| compound | space group | system | theory | remark | formation energy [eV per atom] | lab value |
|---|---|---|---|---|---|---|
| Sc2PdCdZn2 | Amm2, #38 | - | PBEsol | - | -0.47 | - |
| Mn3Ge | Pm-3m, #221 | - | PBE | doubtful: it includes the strain energy of another functional's geometry | -0.04 | - |
| ordered Hf1.5Zr1.5N2 | Cm, #8 | - | PW91 | - | -1.56 | - |
| Fe9CoPt2 | P2/m, #10 | - | MACE-MPA-0 (machine-learned potential) | - | -0.05 | - |
| PdAu2 | Cmcm, #63 | - | PET-OMat-S (machine-learned potential) | - | -0.11 | - |
| Al2AsI | Cm, #8 | - | PBEsol+D3(BJ) | doubtful: it includes the strain energy of another functional's geometry | -0.19 | - |
| AgAlSSe | Cc, #9 | - | PW91 | doubtful: it includes the strain energy of another functional's geometry | -0.72 | - |
| YNbO4 | P2_1, #4 | - | PBE | - | -3.09 | - |
| Bi2TeSe2 | C2/m | sheet, 1 layer | PBE+D4 | - | -0.25 | - |
| GaScAl2O6 | R3, #146 | - | LDA | doubtful: it includes the strain energy of another functional's geometry | -3.26 | - |
| ordered Sb2Se1.5Te1.5 | C2/m, #12 | - | PET-MAD-S 1.6+D3(BJ) (machine-learned potential) | - | -0.21 | - |
| CaGa2As2 | R-3m, #166 | - | PBE | - | -0.64 | - |
| KHgAs | P6_3/mmc, #194 | - | PET-MAD-S 1.6 (machine-learned potential) | - | -0.46 | - |
| Sn2HfGe3Si2O16 | Pmm2, #25 | - | MACE-MPA-0 (machine-learned potential) | - | -2.19 | - |
| anatase-type SnO2 | I41/amd | - | SevenNet-0 (machine-learned potential) | - | -1.62 | SnO2 (tetragonal, P42/mnm): formation enthalpy -580.7 kJ/mol (298 K) |
| Au3In3Sb2 | Pmm2, #25 | - | PET-OMAD-S (machine-learned potential) | - | -0.04 | - |
| KSnO3 | P4mm | - | PBEsol | - | -1.27 | - |
| orthorhombic CrI2 | - | two-dimensional crystal, 1 layer | r2SCAN+rVV10 | doubtful: it includes the strain energy of another functional's geometry | -0.79 | - |
| Li4Fe4PAs3 | Amm2, #38 | - | PBE | - | -0.43 | - |
| ordered K1.5Na0.5Ga3 | I4mm, #107 | - | PBE | doubtful: it includes the strain energy of another functional's geometry | -0.10 | - |
| SnSi2CGe2 | P3m1 | - | LDA | doubtful: it includes the strain energy of another functional's geometry | 0.45 | - |
| TiWAl6 | C2/m, #12 | - | PW91 | doubtful: it includes the strain energy of another functional's geometry | -0.29 | - |
| YSc2N3 | Immm, #71 | - | PBE | doubtful: it includes the strain energy of another functional's geometry | -1.86 | - |
| Hf4Ti3N7 | R-3m, #166 | - | r2SCAN | - | -1.89 | - |
| NaIn2 | P6/mmm, #191 | - | PBE+D3 | doubtful: it includes the strain energy of another functional's geometry | -0.20 | - |
| AlIn2GaTe2Se2 | C2, #5 | - | r2SCAN | doubtful: it includes the strain energy of another functional's geometry | -0.31 | - |
| Ru2Ni3PtAl6 | Cm, #8 | - | WC | doubtful: it includes the strain energy of another functional's geometry | -0.73 | - |
| scheelite ZrGeO4 | - | - | PBE | doubtful: it includes the strain energy of another functional's geometry | -2.50 | - |
| MgCd3Zn2S6 | C2, #5 | - | PBEsol | - | -0.80 | - |
| ScAlO3 | R32, #155 | - | SevenNet-l3i5 (machine-learned potential) | - | -3.19 | - |
| Al8P4SbAs3 | R3m, #160 | - | SevenNet-l3i5 (machine-learned potential) | - | -0.50 | - |
| Ge5SiP6 | Cm, #8 | two-dimensional crystal, 1 layer | LDA | doubtful: it includes the strain energy of another functional's geometry | 0.05 | - |